With GGA-PBE, we obtain for Pb_Al in GaAlB₄N₆ [Cm, monoclinic] (1 of 6 replaced) a computed widest DOS gap near the Fermi level EF of 1.785 eV and a computed gap between the highest occupied and lowest unoccupied levels of 0.218 eV. With HSE06@PBE, we obtain for Te_S⁰ (site 1 of 2) in Pb₄S₂SeTe [P2/m, monoclinic] (supercell size: 32 atoms) a computed widest DOS gap near the Fermi level EF of 0.559 eV and a computed gap between the highest occupied and lowest unoccupied levels of 0.559 eV. Calculations on Ga_Al⁰ (site 1 of 2) in ordered Al₀.₅Ga₀.₅N [P3m1, trigonal] (supercell size: 32 atoms) with HSE06@PBE yield a computed widest DOS gap near the Fermi level EF of 4.064 eV and a computed gap between the highest occupied and lowest unoccupied levels of 4.064 eV. Calculations on As_Ge in ordered Ge₀.₁Si₀.₉ [I4̄, tetragonal] (1 of 4 replaced) with GGA-PBEsol yield a computed widest DOS gap near the Fermi level EF of 0.461 eV and a computed gap between the highest occupied and lowest unoccupied levels of 0.000 eV. Calculations on Sn substituting for In in InF3 [R-3c] (1 in 8) with PBE+D3(BJ) yield a computed widest DOS gap near the Fermi level EF of 3.330 eV and a computed gap between the highest occupied and lowest unoccupied levels of 0.000 eV. Measurements on undoped InF3 (R-3c) find a band gap of 8.2 eV. Calculations on Bi_Se (site 3 of 5) in ordered WSe₁.₂₅S₀.₇₅ [Cm, monoclinic] (1 of 10 replaced) with HSE yield a computed widest DOS gap near the Fermi level EF of 0.969 eV and a computed gap between the highest occupied and lowest unoccupied levels of 0.000 eV. With HSE06@PBE, we obtain for Ga4Se3S [P3m1] a computed widest DOS gap near the Fermi level EF of 1.677 eV and a computed gap between the highest occupied and lowest unoccupied levels of 1.677 eV. Calculations on Nb_Lu⁰ (site 2 of 2) in Lu₂TaNbO₈ [P2, monoclinic] (supercell size: 24 atoms) with GGA-PBE yield a computed widest DOS gap near the Fermi level EF of 3.063 eV and a computed gap between the highest occupied and lowest unoccupied levels of 0.000 eV. Calculations on Bi_Zr (site 2 of 2) in Zr₃SiO₈ [Cmmm, orthorhombic] (1 of 6 replaced) with r²SCAN (remark: doubtful) yield a computed widest DOS gap near the Fermi level EF of 2.010 eV. With r²SCANh, we obtain for 2H-tungsten(IV) selenide a computed widest DOS gap near the Fermi level EF of 1.490 eV and a computed gap between the highest occupied and lowest unoccupied levels of 1.490 eV. Experimentally, WSe2 (P63/mmc) has a band gap of 1.2 eV (indirect). Calculations on a neutral Mg vacancy in MgAl2O4 [Imma] (28-atom cell) with GGA-PBE yield a computed widest DOS gap near the Fermi level EF of 4.072 eV and a computed gap between the highest occupied and lowest unoccupied levels of 0.000 eV. With PBE0@PBE, we obtain for Bi_P (next to 2 Al and 2 Ga) in InGaAl₂P₄ [P4̄m2, tetragonal] (dopant: Bi, 12.5%) a computed widest DOS gap near the Fermi level EF of 2.241 eV and a computed gap between the highest occupied and lowest unoccupied levels of 2.241 eV. Calculations on Sn substituting for Ga in Sc2GaAlO6 [R3] (1 in 4) with revPBE yield a computed widest DOS gap near the Fermi level EF of 2.994 eV and a computed gap between the highest occupied and lowest unoccupied levels of 0.214 eV. Calculations on GeSi₅ [Imm2, orthorhombic] with r²SCAN yield a computed widest DOS gap near the Fermi level EF of 0.823 eV and a computed gap between the highest occupied and lowest unoccupied levels of 0.823 eV. With SCAN, we obtain for N_O (site 5 of 5) in silicon(IV) oxide [C2, monoclinic] (dopant: N, 12.5%) a computed widest DOS gap near the Fermi level EF of 3.945 eV and a computed gap between the highest occupied and lowest unoccupied levels of 1.545 eV. Experimentally, undoped SiO2 (phase not stated) has a band gap of 9.0 eV (indirect). With BLYP, we obtain for V_Mg⁰ in ordered MgS₀.₅Se₀.₅ [P4̄m2, tetragonal] (supercell size: 32 atoms) a computed widest DOS gap near the Fermi level EF of 2.563 eV and a computed gap between the highest occupied and lowest unoccupied levels of 0.000 eV. Calculations on HfZr2S6 [P-3m1] with r²SCAN+rVV10 yield a computed widest DOS gap near the Fermi level EF of 1.166 eV and a computed gap between the highest occupied and lowest unoccupied levels of 1.166 eV. Calculations on Pb_Ga in ScIn₂GaO₆ [R3, rhombohedral] (1 of 4 replaced) with r²SCAN yield a computed widest DOS gap near the Fermi level EF of 1.551 eV and a computed gap between the highest occupied and lowest unoccupied levels of 0.000 eV. Calculations on antifluorite disodium selenide with HSE06@PBE yield a computed widest DOS gap near the Fermi level EF of 2.869 eV and a computed gap between the highest occupied and lowest unoccupied levels of 2.869 eV. Calculations on V_K⁰ in KAgGeF₆ [F4̄3m, cubic] (supercell size: 36 atoms) with MS2 yield a computed widest DOS gap near the Fermi level EF of 2.785 eV and a computed gap between the highest occupied and lowest unoccupied levels of 0.000 eV. With HSE, we obtain for Sb_Pb in a sheet of PbSn₃O₄ (1 of 4 replaced) a computed widest DOS gap near the Fermi level EF of 3.312 eV, a computed gap between the highest occupied and lowest unoccupied levels of 0.211 eV and a maximum local spin moment of 0.053 Bohr magnetons. With optB88-vdW, we obtain for a neutral Te vacancy in W2S3Te [P3m1] (24-atom cell) a computed widest DOS gap near the Fermi level EF of 0.370 eV and a computed gap between the highest occupied and lowest unoccupied levels of 0.370 eV. With DFT-LDA, we obtain for Pb_Bi (site 2 of 3) in a sheet of Bi₃SbS₆ (1 of 6 replaced) a computed widest DOS gap near the Fermi level EF of 0.581 eV and a computed gap between the highest occupied and lowest unoccupied levels of 0.000 eV. Calculations on C_N (site 3 of 8) in ordered Ge₁.₅Si₁.₅N₄ [Pm, monoclinic] (1 of 16 replaced) with GGA-PBE yield a computed widest DOS gap near the Fermi level EF of 2.196 eV and a computed gap between the highest occupied and lowest unoccupied levels of 0.656 eV.